{"compound": "tetragonal IrRh8 (001) surface", "space_group": "I4/mmm", "system": "3.8 Å thin film", "method": "DFT (LDA)", "computed energy band gap [eV]": 0.00}
{"compound": "CsCl-type CaPd", "space_group": "Pm-3m", "method": "DFT-HSE06", "computed energy band gap [eV]": 0.00}
{"compound": "cubic Ta (001) surface", "space_group": "Im-3m", "system": "8.2 Å thin film", "method": "DFT-PBEsol", "computed energy band gap [eV]": 0.00, "experimental value": "bulk Ta (Im-3m): band gap 0 eV (a metal, no gap)"}
{"compound": "tetragonal MoRu3Si2", "space_group": "P4/mmm", "method": "DFT-r2SCAN", "computed energy band gap [eV]": 0.00}
{"compound": "PdNi4", "space_group": "I4/mmm", "system": "(101) surface, 10.1 Å film", "method": "DFT-PBEsol", "computed energy band gap [eV]": 0.00}
{"compound": "trigonal Sn2TeS6", "space_group": "P-31m", "system": "2D sheet, 1 monolayer", "method": "HSE12s", "computed energy band gap [eV]": 1.71}
{"compound": "Ga3Al2P4Sb", "space_group": "R3m", "system": "(11-20) surface, 3.9 Å film", "method": "HISS", "computed energy band gap [eV]": 2.76}
{"compound": "monoclinic ordered In0.25Al0.25Ga0.5P0.75Sb0.25", "space_group": "Pm", "method": "TASK", "computed energy band gap [eV]": 0.63}
{"compound": "hexagonal ScOsGe", "space_group": "P-62m", "method": "DFT-HSE06", "computed energy band gap [eV]": 0.00}
{"compound": "monoclinic CsAu3Se2", "space_group": "C2/m", "method": "DFT-r2SCAN", "computed energy band gap [eV]": 2.26}
{"compound": "Ag2BiSbF8", "space_group": "I4/mmm", "method": "CAM-B3LYP", "computed energy band gap [eV]": 6.52}
{"compound": "cubic Ta6CrGa", "space_group": "Pm-3", "method": "DFT-HSE06", "computed energy band gap [eV]": 0.00}
{"compound": "NiAu2", "system": "film with its surfaces parallel to the (001) planes, ~13 Å thick, outermost Au replaced by Cu", "method": "DFT-HSE06", "computed energy band gap [eV]": 0.00}
{"compound": "trigonal BaW2O6", "space_group": "P-31m", "method": "DFT-r2SCAN", "computed energy band gap [eV]": 0.00}
{"compound": "orthorhombic AlVO4", "space_group": "Cmcm", "method": "DFT-HSE06", "computed energy band gap [eV]": 4.69}
{"compound": "orthorhombic NaCN4H3O", "space_group": "Pmma", "method": "GLLB-SC", "computed energy band gap [eV]": 6.98}
{"compound": "tetragonal CsBr2 (110) surface", "space_group": "I4/mmm", "system": "13.8 Å thin film", "method": "DFT-PBEsol", "computed energy band gap [eV]": 2.06}
{"compound": "tetragonal CaY4Rh5", "space_group": "P4/mmm", "method": "HSE12s", "computed energy band gap [eV]": 0.00}
{"compound": "MgCu2Se2", "system": "film with its surfaces parallel to the (11-20) planes, slab thickness of about 8 Å, indexed in the ordered cell, Se atoms nearest the surface replaced with Te", "method": "DFT-r2SCAN", "computed energy band gap [eV]": 0.99}
{"compound": "trigonal Ca2Pd6Sn (0001) surface", "space_group": "P-3m1", "system": "17.9 Å thin film", "method": "WC", "computed energy band gap [eV]": 0.00}
{"compound": "Mg2Sc2Pt3", "space_group": "R-3m", "system": "(10-11) surface, 11.6 Å film", "method": "DFT-HSE06", "computed energy band gap [eV]": 0.00}
{"compound": "monoclinic Ti3V2C5", "space_group": "C2/m", "method": "r2SCAN+rVV10", "computed energy band gap [eV]": 0.00}
{"compound": "hexagonal NaIBr2", "space_group": "P6_3/mmc", "method": "SCAN+rVV10", "computed energy band gap [eV]": 1.55}
{"compound": "orthorhombic MgHg2Se3 (100) surface", "space_group": "Imm2", "system": "10.8 Å thin film", "method": "HSEsol", "computed energy band gap [eV]": 1.72}
{"compound": "ScPtAgIn", "system": "(110) film, about 12 Å thick", "method": "DFT-HSE06", "computed energy band gap [eV]": 0.00}
{"compound": "monoclinic AgInSe2O8", "space_group": "C2/m", "method": "DFT-HSE06", "computed energy band gap [eV]": 2.96}
{"compound": "ScVB4", "system": "(11-20) film, about 8 Å thick, with Lu for the outermost Sc", "method": "DFT-HSE06", "computed energy band gap [eV]": 0.00}
{"compound": "Pd3S", "space_group": "Cmcm", "system": "(100) surface, 11.0 Å film", "method": "r2SCAN+SOC", "computed energy band gap [eV]": 0.00}
{"compound": "monoclinic Sc2InN3 (010) surface", "space_group": "C2/c", "system": "4.8 Å thin film", "method": "DFT-HSE06", "computed energy band gap [eV]": 0.42}
{"compound": "tetragonal CoPtNi3 (110) surface", "space_group": "I4mm", "system": "3.6 Å thin film", "method": "HISS", "computed energy band gap [eV]": 0.00}
{"compound": "tetragonal LaYGa2 (110) surface", "space_group": "P4/mmm", "system": "10.2 Å thin film", "method": "DFT-HSE06", "computed energy band gap [eV]": 0.00}
{"compound": "orthorhombic Sr2MgBi2", "space_group": "Cmc2_1", "method": "DD-r2SCANH", "computed energy band gap [eV]": 1.21}